Computed values

Calculations on tetragonal Sb2Al3P5 (space group I-4m2) (under 3 GPa) with HSE yield a density of states N(E) averaged over approximately EF ± 0.2 eV of 0.111 states/eV per atom.